Simulation summary

decomposition SiIN(CH<sub>3</sub>)<sub>2</sub>* → N(CH<sub>3</sub>)<sub>2</sub>* + SiI* on MoSi<sub>2</sub>(110) (tetragonal, Mo/Si-terminated) / r2SCAN+rVV10//rev-vdW-DF2 (remark: not checked against measurements; an adsorbate has partly split) / ΔE<sub>r</sub> (each adsorbed species calculated separately): 0.33 eV
Al(111) with no preadsorbed species, band of the C-C stretch of CH bonded to two C (mixed with the bend of CH bonded to two C; the highest in wavenumber of 4 such; one mode per cell) at the reacting site after the step RuCp2 → Ru(C5H5)* + C5H5*, 1.1 nm² cell / rev-vdW-DF2 (remark: the product may have lower forms) / mean bond length ⟨r⟩ of the stretching bonds: 1.401 angstrom
bare tetragonal SrTiO3(001), TiO2-ended, ordered monolayer of the amine C10H6F17N (R-NH2 → RNH2*, R = 1H,1H,2H,2H-perfluorodecyl), 2.2 molecules per nm², 2 per cell / BEEF-vdW on rev-vdW-DF2 geometries (remark: this kind of calculation missed its lab check; such changes were mostly too negative) / ΔWF upon coating (vacuum-level offset, band bending not included): -0.97 eV
reaction H<sub>2</sub>O + Si(OH)<sub>3</sub>(SiH<sub>2</sub>PH<sub>2</sub>) → Si(OH)<sub>4</sub> + SiH<sub>3</sub>(PH<sub>2</sub>) in aqueous solution, undissociated molecules at 1 mol/L in pure water, no explicit solvent / r2SCAN-D4/SMD//B3LYP-D4 (remark: checked against only a few measurements) / reaction free energy at 25 °C: -120.9 kJ mol⁻¹
β-Si3N4(0001) with 6.0 NH2 and 6.0 NH per nm², reaction CoCp(CO)2 → Co(C5H5)(CO)* + CO (neutral ligand's displacement), 1.50 nm² cell / rev-vdW-DF2//r2SCAN+rVV10 (remark: not checked against measurements; a spin crossing wasn't calculated; its electronic state is in doubt) / transition-state energy relative to the adsorbed state: 1.51 eV / ΔE<sub>TS</sub> with reactants at infinite separation as reference: 1.05 eV / E<sub>a</sub>,rev (from adsorbed products): 0.32 eV
rutile TiO<sub>2</sub> with 1 Pb_Ti and 2 H_i per 8-f.u. cell, lowest arrangement found, stress-free, space group Cm, the ideal rutile cell's axes a ≤ b / DFT (LDA) (remark: the same calculation in r2SCAN+rVV10 missed its lab check; one mode may be slightly unstable; undoped rutile TiO2 comes out much too soft) / polar soft-mode frequency ω<sub>SM</sub> along c: 125 1/cm / soft-mode fraction of the ionic dielectric constant along a: 0.34 / soft-mode dielectric strength normalised to the sum over all polar phonons (E ∥ c): 0.10
the reaction CF3C(O)2CHC(CF3)O* → hfac* + O* on Ir(100), hfac: hexafluoroacetylacetonate / harmonic transition-state theory on rev-vdW-DF2 (remark: this method missed its lab check on barriers) / 200 °C forward rate constant, log10(k/s⁻¹): 9.3 / 300 °C forward rate constant, log10(k/s⁻¹): 9.8 / 400 °C forward rate constant, log10(k/s⁻¹): 10.2 / log10 k<sub>b</sub> (s⁻¹ per site, unit coverages) at 300 °C: 3.6
gaseous RhH(MeCp)(SiH3) / ωB97X-D3(BJ) (remark: a species has a lower isomer) / dipole moment: 3.45 D